| Formula | Space group | Case | lab value | Method | Remark | Result |
|---|---|---|---|---|---|---|
| Bi3OS3 | P63/m | - | - | r2SCAN+rVV10 | - | formation energy -0.53 eV/atom |
| tetragonal CuZr4Ge | #124 | - | - | r²SCAN | - | formation energy -0.43 eV/atom |
| monoclinic ZrSc2 | #12 | - | - | r²SCAN | the magnetic order is undecided | total magnetic moment per atom 0.20 μ_B/atom |
| chalcopyrite silver selenogallate | #122 | - | bulk modulus = 59.8 GPa (chalcopyrite) | r2SCAN+rVV10 | - | bulk modulus B0 60 GPa |
| orthorhombic SBTi | - | - | - | r2SCAN with independent particles and HSE06's gap, where absorption reaches 1 per μm | by direct transitions alone, 0.21 eV above the indirect gap | photon energy at α = 1 × 10⁴ cm⁻¹ 4.35 eV |
| orthorhombic Al3Pt4La2 | #64 | - | - | r²SCAN | - | cell volume per atom 19.1 Å³/atom |
| defect chalcopyrite zinc gallium sulfide | - | - | - | r²SCAN | - | total magnetic moment per atom 0.00 μ_B/atom |
| orthorhombic SnHgSe | #67 | - | - | r2SCAN+rVV10 | - | bandwidth of hyperbolic dispersion 0.00 eV; C* 3; CIELAB lightness 80.2; CIELAB red–green component -2; b* component in CIE L*a*b* color space -2; minimum plasma energy over polarizations 2.99 eV |
| cubic Mo2MgO4 | #227 | temperature: 300, grain: 50, mass of: Mg, mass: 300.0 | - | Boltzmann equation in r2SCAN+U, with Mg's mass set to 300 | - | average phonon linewidth-to-frequency ratio at 300 K from the r2SCAN+U Boltzmann transport equation with the mass of one element modified 0.74 %; κC/(κP + κC) at T = 300 K (phonon BTE, r2SCAN+U, mass substitution on one element) 2.12 %; proportion of heat-carrying phonon scattering caused by 4-phonon interactions at 300 K (Peierls-Boltzmann equation, r2SCAN with a Hubbard U correction, one element assigned a different mass) 13.1 %; Λ50 at 300 K (phonon BTE, r2SCAN+U, mass of one element changed) 129.9 nm |
| orthorhombic InCu2S3 | #43 | - | - | Boltzmann equation in r2SCAN+rVV10 | without scattering by electrons; metallic, and in good metals electrons carry most of the heat; the lattice part leaves out scattering by electrons, so may be too high | κL,max/κL,min at 300 K (r2SCAN, BTE) 1.20; lowest directional κL at 300 K (r2SCAN, phonon BTE) 9.04 W m⁻¹ K⁻¹; mean phonon thermal conductivity κph at 300 K calculated using r2SCAN with van der Waals corrections 10.22 W m⁻¹ K⁻¹ |
| monoclinic Co3NiAgO8 | #12 | - | - | r2SCAN+U | - | total magnetic moment per atom 0.00 μ_B/atom |
| monoclinic NiAg2F6 | #14 | temperature: 300 | - | r²SCAN | - | four-phonon contribution to the total scattering rate of heat-carrying phonons at 300 K (BTE, r2SCAN) 14.5 %; phonon MFP at 50% of cumulative κL at 300 K from the Boltzmann transport equation with r2SCAN 6.3 nm |
| monoclinic ZnMg2Te3 | #9 | - | - | r2SCANh | without LO-TO splitting | top zone-centre optical mode 268 cm^-1 |
| trigonal gallium sesquiselenide | #164 | - | - | HSE06+D3 | - | total magnetic moment per atom 0.00 μ_B/atom |
| rucklidgeite (Bi2PbTe4) | #166 | - | - | r2SCAN+rVV10 | - | lattice thermal conductivity along the a axis at 300 K from the Boltzmann transport equation with r2SCAN 1.55 W m⁻¹ K⁻¹; BTE-calculated b-direction phonon thermal conductivity κph at 300 K in r2SCAN 1.55 W m⁻¹ K⁻¹; lattice thermal conductivity along the c axis at 300 K (BTE, r2SCAN) 0.75 W m⁻¹ K⁻¹; phonon MFP at 50% of cumulative κL at 300 K from the Boltzmann transport equation with r2SCAN 20.5 nm; r2SCAN-BTE orientationally averaged lattice thermal conductivity at 300 K in the isotopically pure limit 1.29 W m⁻¹ K⁻¹; four-phonon contribution to the total scattering rate of heat-carrying phonons at 300 K (BTE, r2SCAN) 10.0 % |
| natrochalcite-type Ni2NaH3S2O10 | - | - | - | r2SCAN+U | - | shear modulus 41 GPa; Young modulus 102 GPa |
| hexagonal CuLaSi | #194 | - | - | r2SCAN, from the optical spectrum | - | plasma frequency of the conduction electrons 2.38 eV |
| rhombohedral Hf4N3 | #160 | - | - | r²SCAN | - | bandwidth of hyperbolic dispersion 0.00 eV; C* 8; CIELAB lightness 77.1; CIELAB red–green component 0.00; b* component in CIE L*a*b* color space 8; minimum plasma energy over polarizations 2.08 eV |
| monoclinic Pb3B2O6 | #12 | - | - | r²SCAN | - | formation energy -1.89 eV/atom |
| orthorhombic PdTh6C4 | #63 | - | - | r²SCAN | - | shear modulus 52 GPa; Young modulus 134 GPa |
| spinel cobalt(II) chromite | - | temperature: 300 | - | Boltzmann equation in the hybrid HSE06 | - | average phonon broadening relative to mode frequency at 300 K from the BTE with the HSE06 hybrid functional 0.45 %; κC/(κP + κC) at 300 K (phonon BTE, HSE06) 1.12 % |
| cubic Al6Sr4O12S | #217 | - | - | r²SCAN | - | total magnetic moment per atom 0.00 μ_B/atom |
| tetragonal In2Hg5Ca | #139 | - | - | r2SCAN, with independent particles | - | imaginary refractive index k of the film at 365 nm 3.26; index of refraction of the film at 365 nm 0.80 |
| triclinic V2Zn2CuO8 | #2 | - | - | r2SCAN+U | - | phonon mean free path at 50% cumulative lattice thermal conductivity at 300 K (BTE, r2SCAN+U) 37.9 nm; Γ_4ph/Γ_total of heat-carrying phonons at 300 K (r2SCAN+U, BTE) 9.0 % |
| SrZn2Ge2 | I4/mmm | (114) surface | - | r²SCAN | - | workfunction 3.68 eV |
| orthorhombic CuPt2Ca2 | #71 | - | - | r²SCAN | - | λ × mean-squared phonon energy 40.1 meV²; ω_log (r2SCAN) 11.3 meV |
| tetragonal MnAg2GeSe4 | #82 | - | - | HSE | - | computed band-gap energy 1.51 eV |
| tetragonal InHg2CuSe4 | #121 | temperature: 300, mass of: Hg, mass: 89.0 | - | Boltzmann equation in r2SCAN, with Hg's mass set to 89 | without scattering by electrons | r2SCAN lattice thermal conductivity κ_lat in the b direction at 300 K from the Boltzmann transport equation with one element's mass altered 1.73 W m⁻¹ K⁻¹; κph ∥ c (300 K, phonon BTE, DFT-r2SCAN, modified mass for one element) 1.50 W m⁻¹ K⁻¹ |
| Al5As3S3 | Cm | - | - | r²SCAN | - | bulk modulus B0 55 GPa |
| AlGeO2 | R-3m | - | - | r²SCAN | - | total magnetic moment per atom 0.00 μ_B/atom |
| tetragonal Ir2NbTi3 | #99 | - | - | r²SCAN | - | Ep,mid/Ep,max of the three principal plasma energies 1; total solar absorptance of a smooth, flat surface 41 %; daylight transmittance at a film thickness of 10 nm 14 %; −ε′/ε″ (633 nm) 0.00; reflectivity at 633 nm 56 %; absolute reflectance anisotropy between polarizations at 633 nm 2 points |
| orthorhombic AgYBaSe3 | #63 | - | - | r2SCAN+rVV10 | - | total magnetic moment per atom 0.00 μ_B/atom |